Calculated properties

Crystal, Space group, Theory, Result
AuSbO₄, Cmmm, r2SCAN+rVV10, 2p orbital population per O atom (occupied states) 5.0; centroid of the occupied O 2p PDOS (E_VBM = 0) -3.24 eV
RuPt₅, P4/mmm, DFT-r2SCAN, DOS at the Fermi level 1.33 per eV per atom
SrMgB₂O₅, P2₁/c, r2SCAN shifted to the HSE06 gap, static refractive index n(0) 1.64; electronic contribution to the dielectric constant 2.70; refractive index at 589 nm 1.66; zero-frequency electronic birefringence Δn(0) 0.059; refractive-index anisotropy at 589 nm 0.061; Abbe number (νd) 71
RaIr₂As₂, I4/mmm, DFT-r2SCAN, minimum iridium–arsenic bond distance d_min 2.46 angstrom; minimum radium–arsenic bond distance d_min 3.49 angstrom
BaZrGe3O9, P-6c2, DFT-r2SCAN, ΔE(VB1–VB2) 0.02 eV
ScPoAt, Pmmn, r2SCAN+rVV10, formation energy from the elements -1.13 eV/atom
ordered NbSeI₀.₅Cl₀.₅, Imm2, r2SCAN+rVV10, Cl quadrupolar coupling constant CQ (absolute value) 14.6 MHz; frequency of the uppermost Cl NQR line 7.33 MHz
Y₂RuInC, P4/mmm, DFT-r2SCAN, Vzz(Y) -13.4 ×10²¹ V/m²; (Vxx − Vyy)/Vzz at the Y site 0.71; Vzz(Ru) -20.9 ×10²¹ V/m²; (Vxx − Vyy)/Vzz at the Ru site 0.00; Ru quadrupolar coupling constant CQ (absolute value) 233 MHz; frequency of the uppermost Ru NQR line 69.9 MHz
SrZrTiIr2, I-4m2, DFT-r2SCAN, Zr quadrupolar coupling constant CQ (absolute value) 42.2 MHz; frequency of the uppermost Zr NQR line 12.6 MHz; Vzz(Ti) 3.63 ×10²¹ V/m²; (Vxx − Vyy)/Vzz at the Ti site 0.00; Ti quadrupolar coupling constant CQ (absolute value) 21.7 MHz; frequency of the uppermost Ti NQR line 4.65 MHz
Pd₄Cu₃Sb₂, C2/m, DFT-r2SCAN, second-order elastic constant C44 47.6 GPa; second-order elastic constant C55 28.9 GPa; second-order elastic constant C66 49.9 GPa; second-order elastic constant C15 14.2 GPa; second-order elastic constant C25 -7.6 GPa; second-order elastic constant C35 -12.5 GPa
Sc₃Ru₂Cd, P4/mmm, DFT-r2SCAN, average interband ε₂ between 800 and 2500 nm 22
LaAg₅Se₄, Immm, DFT-r2SCAN, formation energy from the elements -0.64 eV/atom
Fe₃Ni₃P₂, C2, DFT-r2SCAN, volume 11.1 Å3/atom
C4H11ClSi, Pna21, r2SCAN+rVV10, pressure derivative of the band gap 62.3 meV/GPa; calculated change in band gap per unit volumetric strain -0.51 eV; calculated direct-gap volume deformation potential aV -0.35 eV; bulk modulus of elasticity 8.2 GPa
Ag₂CoCr₂S₆, C2/m, DFT-r2SCAN, 4d orbital population per Ag atom (occupied states) 9.8; EF-referenced center of mass of the occupied Ag 4d partial DOS -3.74 eV; 3d orbital population per Co atom (occupied states) 7.6; EF-referenced center of mass of the occupied Co 3d partial DOS -1.80 eV; 3d orbital population per Cr atom (occupied states) 4.7; EF-referenced center of mass of the occupied Cr 3d partial DOS -2.52 eV
TlTmGeCl₆, P312, r2SCAN+rVV10, "valence-band hole effective mass within the ab plane 2.1 m₀; m*h,∥c 2.3 m₀"
YSc₂MgRh₄, R-3m, DFT-r2SCAN, Vzz(Mg) -0.23 ×10²¹ V/m²; (Vxx − Vyy)/Vzz at the Mg site 0.00; Mg quadrupolar coupling constant CQ (absolute value) 1.12 MHz; frequency of the uppermost Mg NQR line 0.336 MHz
YAg₂IO₆, R-3, r2SCAN shifted to the HSE06 gap, static refractive index n(0) 2.01; electronic contribution to the dielectric constant 4.06; refractive index at 589 nm 2.06; zero-frequency electronic birefringence Δn(0) 0.037; refractive-index anisotropy at 589 nm 0.044; Abbe number (νd) 30
L12 YAl₃, -, DFT-r2SCAN, imaginary dielectric function ε2 (interband only) at 0.5 eV 3.4; imaginary dielectric function ε2 (interband only) at 0.75 eV 6.5; imaginary dielectric function ε2 (interband only) at 1 eV 12; imaginary dielectric function ε2 (interband only) at 1.25 eV 15; imaginary dielectric function ε2 (interband only) at 1.5 eV 16; imaginary dielectric function ε2 (interband only) at 2 eV 34
VN₂F₄, P2/m, r2SCAN+U+rVV10, net magnetic moment μ 0.14 μB/atom
FrYS₂, R-3m, r2SCAN+rVV10, mean net atomic charge of Fr from Bader analysis 0.79 e; mean net atomic charge of Y from Bader analysis 2.04 e; mean net atomic charge of S from Bader analysis -1.42 e
NaMnCrCl₆, P-31c, r2SCAN+U, electron effective mass m* 17.00 m₀
CsAg₂Sc₃Te₆, C2/m, r2SCAN+rVV10, mean net atomic charge of Cs from Bader analysis 0.81 e; mean net atomic charge of Ag from Bader analysis 0.07 e; mean net atomic charge of Sc from Bader analysis 1.69 e; mean net atomic charge of Te from Bader analysis -1.00 e
Rb₃Tl₃CrCl₈, C2/m, r2SCAN+U+rVV10, net magnetization 0.091 T
Bi₂Se₂Cl₇, P4/n, r2SCAN+rVV10, bulk modulus of elasticity 24.7 GPa
Sc₂RhGa₂, C2/m, DFT-r2SCAN, DOS at the Fermi level 0.55 per eV per atom
U₂TiSe₆, C2/m, r2SCAN+rVV10, density of states at the Fermi level with spin-orbit coupling 0.48 per eV per atom
CaLaPd₅Sn₂, P4/mmm, DFT-r2SCAN, Fermi-level DOS projected onto Ca 3d orbitals (per eV per Ca atom) 0.39; Fermi-level DOS projected onto La 5d orbitals (per eV per La atom) 0.31; Fermi-level DOS projected onto La 4f orbitals (per eV per La atom) 0.044; Fermi-level DOS projected onto Pd 4d orbitals (per eV per Pd atom) 0.16; Fermi-level DOS projected onto Sn 5s orbitals (per eV per Sn atom) 0.037; Fermi-level DOS projected onto Sn 5p orbitals (per eV per Sn atom) 0.57
La₂MgCu, P4/mmm, DFT-r2SCAN, color coordinate L* 81; redness (a*) 4; CIE b* -1; CIELAB chroma 4
LiPaSnSe4, Imma, r2SCAN+rVV10, formation energy from the elements -1.17 eV/atom
Mg₂Ni₃P, P6₃/mmc, DFT-r2SCAN, Ni quadrupolar coupling constant CQ (absolute value) 15.0 MHz; frequency of the uppermost Ni NQR line 7.98 MHz; Vzz(P) -2.25 ×10²¹ V/m²; (Vxx − Vyy)/Vzz at the P site 0.00
ordered Hf₀.₈₇₅Ti₀.₁₂₅O₂, P-1, DFT-r2SCAN, second-order elastic constant C44 118 GPa; second-order elastic constant C55 123 GPa; second-order elastic constant C66 91.3 GPa; second-order elastic constant C14 0.9 GPa; second-order elastic constant C15 -30.8 GPa; second-order elastic constant C16 17.0 GPa